{"compound": "GeSi3O8", "space_group": "C2/m", "system": "+2% biaxial strain in the (100) plane, other dimensions held", "method": "PBEsol", "conduction-band effective mass [m₀]": 0.39}